[HSE06] lanthanum zinc vanadium oxide (La2ZnVO6) [P21/c]: theoretical direct gap E_g^dir = 2.89 eV
[HSE06] cesium sodium cadmium bromide (Cs3Na3CdBr8) [R-3m]: theoretical direct gap E_g^dir = 4.53 eV, theoretical band gap including spin-orbit coupling = 4.39 eV
[HSE06] strontium scandium fluoride (SrSc2F8) [C2/m]: theoretical direct gap E_g^dir = 8.19 eV, theoretical band gap including spin-orbit coupling = 8.10 eV
[HSE06] WSr3O5Cl2 [Cmcm]: theoretical direct gap E_g^dir = 5.13 eV, theoretical band gap including spin-orbit coupling = 5.12 eV, theoretical smallest direct gap including spin–orbit coupling (SOC) = 5.12 eV
[r2SCAN] CrRuP [Pnma]: theoretical direct gap E_g^dir = 0.28 eV
[HSE06] Ba5O14P3 [P63/m]: theoretical direct gap E_g^dir = 2.57 eV
[HSE06] HgCuAgGeTe4 [I-4]: theoretical direct gap E_g^dir = 0.24 eV, theoretical band gap including spin-orbit coupling = 0.00 eV
[HSE06] BCl3 [P63/m]: theoretical direct gap E_g^dir = 6.31 eV, theoretical band gap including spin-orbit coupling = 5.91 eV
[HSE06] CmSi3N5 [P212121]: theoretical direct gap E_g^dir = 4.85 eV, theoretical band gap including spin-orbit coupling = 4.73 eV
[HSE06] YScCmSbO7 [Imma]: theoretical direct gap E_g^dir = 4.52 eV, theoretical band gap including spin-orbit coupling = 3.91 eV
[HSE06] Hg7O3Cl2 [Pbcm]: theoretical direct gap E_g^dir = 1.79 eV, theoretical band gap including spin-orbit coupling = 1.81 eV, theoretical smallest direct gap including spin–orbit coupling (SOC) = 1.81 eV
[HSE06] calcium tin selenide (CaSn4Se6) [P1]: theoretical direct gap E_g^dir = 1.21 eV, theoretical band gap including spin-orbit coupling = 0.81 eV, theoretical smallest direct gap including spin–orbit coupling (SOC) = 1.05 eV
[HSE06] LiTlFe2Cl8 [C2/m]: theoretical direct gap E_g^dir = 3.29 eV, theoretical band gap including spin-orbit coupling = 3.22 eV
[HSE06] LuAg5F8 [I-4]: theoretical direct gap E_g^dir = 2.63 eV, theoretical band gap including spin-orbit coupling = 2.45 eV
[HSE06] rubidium silver rhodium chloride (Rb2AgRhCl6) [Fm-3m]: theoretical direct gap E_g^dir = 2.30 eV, theoretical band gap including spin-orbit coupling = 2.21 eV
[HSE06] cesium lead rhodium chloride (CsPbRhCl6) [P312]: theoretical direct gap E_g^dir = 3.05 eV, theoretical band gap including spin-orbit coupling = 2.95 eV, theoretical smallest direct gap including spin–orbit coupling (SOC) = 2.96 eV
[HSE06] cesium calcium aluminum fluoride (CsCaAlF6) [Imma]: theoretical direct gap E_g^dir = 9.26 eV, theoretical band gap including spin-orbit coupling = 9.14 eV
[r2SCAN] Ba2Y(BO3)2Cl [P21/m]: theoretical direct gap E_g^dir = 4.86 eV
[HSE06] CrGdPoO6 [P-31c]: theoretical direct gap E_g^dir = 2.07 eV, theoretical band gap including spin-orbit coupling = 1.96 eV
[r2SCAN+rVV10] rubidium copper rhodium chloride (RbCuRhCl6) [C2]: theoretical direct gap E_g^dir = 0.62 eV
[r2SCAN] scandium niobium sulfide (ScNb3S6) [P6322]: theoretical direct gap E_g^dir = 0.70 eV
[HSE06] Na3EuP2O8 [C2/m]: theoretical direct gap E_g^dir = 2.92 eV
[HSE06] PbMnCl5 [C2/c]: theoretical direct gap E_g^dir = 2.18 eV, theoretical band gap including spin-orbit coupling = 2.01 eV
[HSE06] Sr3Co3O8 [Cm]: theoretical direct gap E_g^dir = 1.25 eV
[HSE06] rubidium barium chloride (RbBa2Cl5) [Immm]: theoretical direct gap E_g^dir = 5.77 eV, theoretical band gap including spin-orbit coupling = 5.77 eV
[HSE06] C15H18O3S [P21]: theoretical direct gap E_g^dir = 4.88 eV, theoretical band gap including spin-orbit coupling = 4.81 eV
[r2SCAN] rubidium sodium tin oxide (RbNa3SnO4) [I41/a]: theoretical direct gap E_g^dir = 2.99 eV, theoretical band gap including spin-orbit coupling = 2.95 eV
[HSE06] CuYBaTeS2 [Cmcm]: theoretical direct gap E_g^dir = 1.49 eV, theoretical band gap including spin-orbit coupling = 1.33 eV, theoretical smallest direct gap including spin–orbit coupling (SOC) = 1.41 eV
[HSE06] Ba5Hg2Sb4O2 [C2/m]: theoretical direct gap E_g^dir = 0.05 eV, theoretical band gap including spin-orbit coupling = 0.00 eV
[r2SCAN+rVV10] Cu2Br13 [P-1]: theoretical direct gap E_g^dir = 0.14 eV
[r2SCAN] Cs2CrUO12I2 [P21/c]: theoretical direct gap E_g^dir = 2.25 eV, theoretical band gap including spin-orbit coupling = 2.09 eV
[r2SCAN+rVV10] Li2AgBiBr6 [C2]: theoretical direct gap E_g^dir = 3.06 eV, theoretical band gap including spin-orbit coupling = 2.21 eV